- HCOO adsorbed on Mo(110) with a precoverage of 3.6 PF3 nm⁻², slab cell with a surface area of 1.12 nm²: rev-vdW-DF2 (remark: this method missed its lab check on clean surfaces) ΔEf (vs. H2O(g), CH4(g), H2(g)) -0.28 eV, E_ads − E_ads(clean surface), positive if weaker -0.12 eV
- CH2CCH adsorbed on Al/Cu-terminated θ-CuAl2 (101) slab: optB88-vdW//rev-vdW-DF2 (remark: the same calculation in rev-vdW-DF2 missed its lab check) formation energy (reference species: CH4(g), H2(g)) 3.49 eV
- Ti(N(CH3)2)3Cp adsorbed on Si-terminated C54-TiSi2(111) precovered with 8.8 Si per nm², slab cell with a surface area of 1.82 nm²: r2SCAN+rVV10//rev-vdW-DF2 (remark: the same calculation in rev-vdW-DF2 missed its lab check on clean surfaces; the search may have missed a lower arrangement of the layer) E_form vs. Ti(N(CH3)2)3Cp(g) -1.63 eV, E_ads − E_ads(clean surface), positive if weaker -0.27 eV
- atomic H adsorbed on Si-terminated TaSi2(10-12) precovered with 13.8 H per nm², slab cell with a surface area of 1.53 nm²: RPBE//rev-vdW-DF2 (remark: the same calculation in rev-vdW-DF2 missed its lab check on clean surfaces; the surface itself rearranges) formation energy relative to H2(g) 0.04 eV, E_ads − E_ads(clean surface), positive if weaker 0.26 eV
- SiH2SiH2* on Mo3Si(110) (Si-terminated) with 5.9 O per nm² pre-adsorbed, slab cell with a surface area of 1.35 nm²: RPBE//rev-vdW-DF2 (remark: the same calculation in rev-vdW-DF2 missed its lab check on clean surfaces; an adsorbate has partly split) formation energy (reference species: SiH4(g), H2(g)) -0.62 eV, E_ads − E_ads(clean surface), positive if weaker 0.46 eV
- oxygen vacancy in amorphous indium–tungsten oxide (In:W atomic ratio 5:1), site mean, EF set to the CBM, μ = ½E(O2): r2SCAN meta-GGA (remark: a learned potential made the glass; not checked against measurements; single trapped electrons weren't searched, and may be lower in hybrids) E_f (q = +2) 3.21 eV
- O atom in an interstitial position near the boundary between orthorhombic HfO2(100) and amorphous SiO2, 1.2 Å into the amorphous SiO2 from interface 1, bonded to 2 O at charge +2, bonded to 1 Hf + 1 Si at charge -2, Fermi level at the VBM of orthorhombic HfO2, against O2 molecules: r2SCAN meta-GGA (remark: one site in one model; includes a wider rearrangement of the stack; the defect moves or rebonds away from this site; its depth differs with its charge; not checked against measurements) E_f (q = +2) 0.15 eV, E_f (q = +1) -0.08 eV
- adsorbed AlH(CH3) on IrAl(110) (mixed Al/Ir termination, PF3 precoverage 2.9 nm⁻²), slab cell with a surface area of 1.02 nm²: rev-vdW-DF2 (remark: this method missed its lab check on clean surfaces; a bond is so stretched that an adsorbate may be little more than its pieces) E_f relative to Al(s) and CH4(g) -1.66 eV, E_ads − E_ads(clean surface), positive if weaker 0.17 eV
- Zr(CH3CH(CH2)CH3)Cp2Cl adsorbed on Al-terminated D023-ZrAl3(110): rev-vdW-DF2 (remark: this method missed its lab check) E_f (vs. Zr(s), CH4(g), HCl(g), H2(g)) 9.62 eV
- Nb adatom on Si-terminated NbSi2(10-12) at an Si precoverage of 15.6 nm⁻², slab cell with a surface area of 1.53 nm²: rev-vdW-DF2 (remark: this method missed its lab check on clean surfaces; the surface itself rearranges; the layer rearranges into a lower form than its reference; an adsorbed state may be short-lived; the layer has a lower arrangement that the search missed; the layer is metastable) formation energy, Nb(s) reference -0.99 eV, E_ads − E_ads(clean surface), positive if weaker -1.29 eV
- oxygen vacancy in amorphous indium–scandium oxide (In:Sc atomic ratio 5:1), site mean, EF set to the CBM, μ = ½E(O2): HSE06 hybrid DFT (remark: a learned potential made the glass; not checked against measurements) E_f (q = +2) 2.69 eV
- SiH2CH3 on Ru/Si-terminated RuSi(110) (CsCl type) with 7.2 Cl/nm² precoverage, slab cell with a surface area of 0.97 nm²: optB88-vdW//rev-vdW-DF2 (remark: the same calculation in rev-vdW-DF2 missed its lab check on clean surfaces; the surface itself rearranges) ΔEf (vs. CH4(g), SiH4(g), H2(g)) -0.54 eV, E_ads − E_ads(clean surface), positive if weaker 0.50 eV
- Me-amd adsorbed on Ru(10-15) precovered with 23.6 B per nm², 1.35 nm² cell, Me-amd: N,N'-dimethylacetamidinate: RPBE//rev-vdW-DF2 (remark: the same calculation in rev-vdW-DF2 missed its lab check on clean surfaces; the surface itself rearranges; the layer rearranges into a higher form than its reference, and a lower one may exist; the search may have missed a lower arrangement of the layer) ΔEf (vs. CH4(g), NH3(g), H2(g)) 2.99 eV, E_ads − E_ads(clean surface), positive if weaker -1.04 eV
- amorphous indium gallium zinc oxide (In:Ga:Zn = 3:1:2 in atomic ratio) with interstitial fluorine, at a site where it rests at charge -1 as a fluoride ion, with F bonded to In at 2.18 Å, Ga at 2.32 Å, In at 2.34 Å, Zn at 2.50 Å, Fermi level at the conduction band minimum, against ½F2: DD-PBE0 (remark: a learned potential made the glass; not checked against measurements; one site in one model) E_f (q = -1) -3.15 eV
- CH2CCHC(CH2)O adsorbed on Al-terminated NiAl(100): rev-vdW-DF2 (remark: this method missed its lab check) ΔEf (vs. CH4(g), H2O(g), H2(g)) 3.05 eV
- interstitial Cl in amorphous Ga-Zn oxide (Ga:Zn = 2:1), at a site where it rests at charge -1 as a chloride ion, with Cl bonded to Zn at 2.25 Å, Ga at 2.55 Å, Fermi level at the conduction band minimum, against ½Cl2: HISS (remark: a learned potential made the glass; not checked against measurements; one site in one model; includes a lasting rearrangement of the glass) E_f (q = -1) -1.73 eV
- adsorbed Rh(cyclo-CCHCHCHCH) on the (100) facet of rhodium: r2SCAN+rVV10//rev-vdW-DF2 (remark: the same calculation in rev-vdW-DF2 missed its lab check; an adsorbate's ring lies on the surface, and has nearly left its metal) formation energy (reference species: Rh(s), CH4(g), H2(g)) 5.24 eV
- interstitial H near the interface of HfO2 on Ga-terminated GaAs(001), 0.1 Å into the GaAs from interface 2, the lower cation-terminated (001) face of GaAs against HfO2, bonded to 1 O at charge +1, bonded to 1 Ga + 1 Hf at charge -1, Fermi level at the VBM of GaAs, against H2 molecules: HSE06 hybrid DFT (remark: one site in one model; not checked against measurements) E_f (q = +1) -0.26 eV, E_f (q = -1) 1.82 eV
- SiH3SiHSiH3* on CH2CHCH2-precovered Ni-terminated δ-Ni2Si(100) (cell axes ordered b < a < c, 2.9 CH2CHCH2 per nm²), slab cell with a surface area of 1.05 nm²: optB88-vdW//rev-vdW-DF2 (remark: the same calculation in rev-vdW-DF2 missed its lab check on clean surfaces; the layer rearranges into a higher form than its reference, and a lower one may exist; an adsorbate has partly split; an adsorbed state may be short-lived) formation energy (reference species: SiH4(g), H2(g)) -1.54 eV
- CH3CH2CCHCCHCH/CoSi2(110) with mixed Co/Si termination: rev-vdW-DF2 (remark: this method missed its lab check) formation energy (reference species: CH4(g), H2(g)) 5.60 eV
- H_i near the HfO2/GaN(0001) interface, 2.4 Å into the GaN from interface 2, the N face, (000-1), of GaN against HfO2, bonded to 1 N at charge +1, bonded to 3 Ga at charge -1, Fermi level at the VBM of GaN, against H2 molecules: HSE06 hybrid DFT (remark: one site in one model; its depth differs with its charge; not checked against measurements) E_f (q = +1) -2.67 eV
- self-trapped holes (a peroxide at charge +2) in amorphous Ga-Zn oxide (Ga:Zn = 1:1), within a few angstroms of one oxygen site at the valence band top, originally bonded to gallium at 1.85 Å and zinc at 1.92 and 2.04 Å, Fermi level at the conduction band bottom, relative to the film without the defect: r2SCAN meta-GGA (remark: a learned potential made the glass; not checked against measurements, and a related check on crystals missed; a single hole may be bound too weakly; one site in one model; a lower form of another sort isn't counted; the holes would rather be in the valence band) E_f (q = +1) 1.98 eV
- Si(CH3)2(N(C(CH3)(NCH(CH3)2))(CH(CH3)2)) adsorbed on Co(0001): RPBE//rev-vdW-DF2 (remark: the same calculation in rev-vdW-DF2 missed its lab check) formation energy with CH4(g), NH3(g), SiH4(g) and H2(g) as reference species 10.05 eV
- interstitial oxygen near the interface of SiO2 on Si3N4, 0.5 Å into the amorphous SiO2 from interface 2, bonded to 2 Si at charge +2, bonded to 2 Si at charge -2, Fermi level at the VBM of amorphous Si3N4, against O2 molecules: HSE06 hybrid DFT (remark: one site in one model; includes a wider rearrangement of the stack; not checked against measurements) E_f (q = +1) -0.89 eV, E_f (q = 0) 0.31 eV